1. CeO2, (111) thin film, about 9 Å thick, with S for the outermost O: DFT-PBEsol ionization potential 7.5 eV
2. Pd4W (R-3m): WC density of states within about 0.2 eV of the Fermi level 1.145 states/eV per atom
3. In4S5Br, sheet, middle pair: DFT-HSE06 (remark: doubtful) electron affinity 4.3 eV
4. CuAgLa2(110) surface (Pmc21), 11.0 Å film: DFT-HSE06 density of states within about 0.2 eV of the Fermi level 0.716 states/eV per atom
5. Ti4N (Pm-3m): DFT-r2SCAN density of states within about 0.4 eV of the Fermi level 0.956 states/eV per atom
6. MoTa2 (C2/m), iron dopant on a molybdenum site (Fe_Mo), 1 in 12: OFR2 (remark: doubtful: it includes the strain energy of another functional's geometry) substitution energy 0.4 eV
7. Cs2PoI6(111) surface (Fm-3m), 13.5 Å film: HSEsol calculated band gap 2.6 eV
8. Pt3TeSe5 (R3): r2SCAN+D3(BJ) lattice constant a 6.556 Å, lattice constant c 15.63 Å, density 9.485 g/cm³, mean distance to the nearest neighbour 2.533 Å, mean spacing of the layers 5.210 Å
9. AlRu2Nb (Fm-3m), cobalt dopant on a ruthenium site (Co_Ru), 1 in 16: N12 (remark: doubtful) density of states within about 0.4 eV of the Fermi level 0.259 states/eV per atom
10. PtRh5 (P-62m), neutral vacancy on the platinum sublattice (V_Pt), 36-atom cell, Rh-rich: DFT-HSE06 (remark: doubtful: it includes the strain energy of another functional's geometry) defect formation energy 1.8 eV
11. Pb5Sn2Se6Te (P1), neutral Pb vacancy (site 1 of 5), 28-atom cell, from the pure elements: DFT (LDA) (remark: doubtful: it includes the strain energy of another functional's geometry) defect formation energy 1.7 eV
12. AgRhMg3 (Cmcm), neutral vacancy on the magnesium sublattice (V_Mg) (next to 2 Ag, 9 Mg and 3 Rh), 30-atom cell, from the pure elements: optB88-vdW (remark: doubtful: it includes the strain energy of another functional's geometry) defect formation energy 1.4 eV
13. RhTeBr (P3m1), manganese dopant on a rhodium site (Mn_Rh), 1 in 9: DFT-r2SCAN net spin moment of the cell 4 μB, largest spin moment on one atom 4.183 μB
14. RuLa (P63/mmc): SOGGA density of states within about 0.2 eV of the Fermi level 0.536 states/eV per atom, mean Fermi velocity 5.741 10⁵ m/s
15. Ta4SiSe8 (F-43m): HISS density of states within about 0.4 eV of the Fermi level 0.496 states/eV per atom
16. Pt4ScMgSi2 (Amm2), neutral vacancy on the platinum sublattice (V_Pt) (site 2 of 2), 24-atom cell: DFT-r2SCAN mean outward shift of the defect site's first shell of neighbours 0.005 Å, largest shift of a host atom 0.160 Å